{"compound": "rutile (TiO₂)", "system": "copper substituting for titanium, charge +2, spin 5/2, about C1 symmetry, nucleus: Ti with 6 O at 1.82 to 2.13 Å, 3.19 Å from the atom with the most spin", "method": "PBEsol on HSE06 geometries", "remark": "a lower, rearranged state exists; not a gapped ground state in this method", "atomic spin population (Voronoi partitioning) [electrons]": -0.033}
{"compound": "monolayer Ga₂Se₃ in the α-In₂Se₃ structure", "system": "biaxial strain ε = -1%, relaxation started from a polar configuration, tetrahedrally coordinated metal below and octahedrally coordinated metal above", "method": "HSE06 on r2SCAN+rVV10 geometries", "remark": "not checked against measurements", "out-of-plane polarization P_2D (positive upward) [pC/m]": -12.02, "electrostatic potential difference (top vacuum minus bottom vacuum) [V]": -1.358}
{"compound": "reaction Ni(tmeda)Cl2* → Ni(CH3N(CH3)CH2CHN(CH3)CH3)Cl2* + H* on Al/Ni-terminated NiAl(110) precovered with 12.2 Al per nm²", "system": "1.64 nm² cell, tmeda: tetramethylethylenediamine", "method": "RPBE//rev-vdW-DF2", "remark": "the surface itself rearranges; only an estimate, as no saddle converged; may be bound too weakly, as this method favours another spin", "apparent activation energy relative to the gas-phase reactant [eV]": 0.44}
{"compound": "an isolated pair of neutral Mn and Br atoms", "system": "lowest electronic state found, relative to the separate atoms", "method": "scalar-relativistic CCSD(T)", "remark": "not checked against measurements", "two-body interaction energy at 0.4 Å separation [eV]": 2782.5, "two-body interaction energy at 0.45 Å separation [eV]": 1952.0, "two-body interaction energy at 0.5 Å separation [eV]": 1418.0, "two-body interaction energy at 0.6 Å separation [eV]": 808.8, "two-body interaction energy at 0.7 Å separation [eV]": 484.7, "two-body interaction energy at 0.8 Å separation [eV]": 294.5}
{"compound": "bare Si(100), with buckled dimers (p(2×2))", "system": "Hf atom (in C9H24HfN3; bonded to 3 N, and to Si of the surface) of the adsorbed product of the step Hf(NEtMe)4 → Hf(NEtMe)3* + NEtMe*, coverage 0.85 per nm²", "method": "PBEsol ΔSCF on r2SCAN+rVV10 geometries", "remark": "not checked against measurements; the product may have lower forms; less sure, as electrons probably drifted into a level that the hole pulls down; less sure for a transition metal in a compound", "ΔEB(Hf 4f7/2) relative to Hf with 4 N nearest neighbors in gas-phase Hf(NEtMe)4 [eV]": 0.65}
{"compound": "reaction Ir(acac)3(g) + 9/8 AlH3(N(CH3)3)(g) → Ir(s) + 9/8 AlH2(acac)(g) + 15/4 CH3CHO(g) + 33/16 C2H4(g) + 9/8 HCN(g)", "system": "acac: acetylacetonate", "method": "ωB97M-V with measured sublimation enthalpies", "remark": "this method missed its lab check", "heat of reaction at 298 K (ΔH) [eV]": 1.84}
{"compound": "amorphous In-Ga-Zn oxide (In:Ga:Zn = 2:1:1)", "system": "In atom (bonded to 6 O; 3.84 Å from the defect) at an O vacancy holding one H (charge -1; as H on metal; the missing O was bonded to 1 In, 1 Ga and 1 Zn; nearest metals Zn at 1.9 Å, In at 2.2 Å, Ga at 2.4 Å, Ga at 3.0 Å and Ga at 3.4 Å)", "method": "LAK on r2SCAN geometries", "remark": "such values missed their lab check, which had only other elements; a learned potential made the glass; metals trap two of the electrons, and in HSE06 such forms are almost never as stable as charge +1; includes a lasting rearrangement of the glass", "nuclear quadrupole interaction constant C_Q(¹¹⁵In) [MHz]": -252}
{"compound": "hydrogenated a-SiC containing 42 atom % H (Si₄₀C₄₄H₆₀ supercell)", "system": "reaction Si-H + NH3 → Si-NH2 + H2 of one molecule with one Si-H bond, at one 1.49 Å bond picked as typical, with the attacked Si bonded to 1 H, 2 C and 1 Si, and the leaving H to 1 Si, with the molecule beside it, before it reacts", "method": "r2SCAN+rVV10", "remark": "the glass is a bond-switching model", "attacked-Si Bader charge [e]": 1.70, "net Bader charge on the departing H [e]": -0.66, "Bader charge of the nitrogen from the molecule [e]": -1.17, "transferred-H Bader charge [e]": 0.40}
{"compound": "α-cristobalite SiO2(101) with 4.9 single silanols per nm²", "system": "reaction O-SiH2I* + NH3 → O-SiH2(NH2)* + HI (co-reactant's ligand exchange; following O-H* + SiH2I2 → O-SiH2I* + HI; the grafted Si is bonded to one O of the surface), 1.63 nm² cell", "method": "r2SCAN+rVV10", "remark": "not checked against measurements", "E_ads of the unreacted molecule (negative = bound) [eV]": -0.70, "reaction energy from separated reactants to separated products [eV]": 0.03, "reaction energy to the adsorbed product state, referenced to the separated reactants, before desorption [eV]": -0.35, "energy of desorption of the gaseous product [eV]": 0.38}
{"compound": "the aqueous cleavage of the Si-Ge bond of SiF3-GeH3 (a cluster model of SiGe) by OH⁻", "system": "3 further explicit waters, etchant at 1 mol/L, associative path", "method": "ωB97M-V/C-PCM//B3LYP-D4", "remark": "this method missed its lab check; the change with temperature is unreliable; ωB97M-V's barriers for Ge and SiGe are far above those from measured etch rates", "base-10 logarithm of the per-bond Eyring rate in s⁻¹ at 80 °C and an etchant concentration of 1 mol L⁻¹": 4.7}
{"compound": "Rh(cyclo[CCHCHCHCH])(C2H4)2 adsorbed on Al/Rh-terminated RhAl(110)", "method": "r2SCAN+rVV10//rev-vdW-DF2", "remark": "the same calculation in rev-vdW-DF2 missed its lab check", "formation energy referenced to solid Rh and gas-phase CH₄ and H₂ [eV]": 9.91}
{"compound": "dissociation of adsorbed CH₃CH(CH₃)CH₂CH(CH₃)CH₃ into adsorbed CH₃CH(CH₃)CH₂C(CH₃)CH₃ and H on Ru(0001)", "method": "harmonic transition-state theory on r2SCAN+rVV10//rev-vdW-DF2", "remark": "the same calculation in rev-vdW-DF2 missed its lab check on barriers", "log10 k_fwd (s⁻¹) at 200 °C": 5.6, "log10 k_fwd (s⁻¹) at 300 °C": 6.8, "log10 k_fwd (s⁻¹) at 400 °C": 7.6, "log10 of the reverse rate constant in s⁻¹ at 300 °C, per site at unit coverages": 5.7, "log10 of the reactive sticking coefficient at 300 °C": -1.0}
{"compound": "reaction of adsorbed Ta(NH)Br₃ with adsorbed H to form adsorbed Ta(NH)Br₂ and HBr on the N-terminated (10-11) surface of ε-TaN", "method": "r2SCAN+rVV10//rev-vdW-DF2", "remark": "this method puts whole depositions too far uphill", "reaction energy with each species adsorbed separately [eV]": 1.70}
{"compound": "amorphous In-Ga-Zn oxide (In:Ga:Zn = 1:3:6)", "system": "Ga atom (neighbours O at 1.85, 1.87 and 1.91 Å; H at 1.85 Å; nearest metal Ga at 2.72 Å; 1.8 Å from the defect) at an O vacancy holding one H (charge 0; as H on metal; the missing O was bonded to 1 Ga and 3 Zn; nearest metals Ga at 1.8 Å, Zn at 1.9 Å, Zn at 2.4 Å, Zn at 2.7 Å and Ga at 2.9 Å)", "method": "DFT (r2SCAN)", "remark": "not checked against measurements; a learned potential made the glass; it may ionize in a larger cell; this method's Ga and In couplings were 30 to 70% too small in two measured radicals; the isotropic part lacks core polarization; this form is never the stable one in HSE06", "Fermi contact term of the ⁶⁹Ga nucleus [MHz]": 1007, "principal hyperfine parameter Aii(⁶⁹Ga), smallest by absolute value [MHz]": 972, "intermediate-magnitude principal component of the gallium-69 hyperfine interaction [MHz]": 976, "largest-magnitude ⁶⁹Ga A-tensor principal component [MHz]": 1071}
{"compound": "SiO₂/Si(001) interface", "system": "O atom (bonded to 2 Si at 1.63 Å with an angle of 163°; 3.3 Å from the defect's centre; 2.2 Å into the amorphous SiO2 from the interface) at a Si dangling bond (backed by three Si) with added F (charge 0; at the interface) in a stack", "method": "hybrid DFT (HSE06)", "remark": "one small model of the interface", "ground-state O partial charge from intrinsic atomic orbitals [e]": -0.90}
{"compound": "rutile TiO2 with 1 N for O and 1 interstitial H in 8 formula units", "system": "lowest arrangement found, stress-free, space group Cm, the ideal rutile cell's axes a ≤ b", "method": "r2SCAN+rVV10", "remark": "not checked against measurements; undoped rutile TiO2 comes out much too soft; includes local shifts around the defects", "polar displacement parallel to a averaged over titanium sites [Å]": 0.067, "average polar shift of Ti in the b direction [Å]": 0.021, "average polar displacement of Ti along c [Å]": 0.000, "polarization estimated from nominal ionic charges [μC cm⁻²]": 14.3}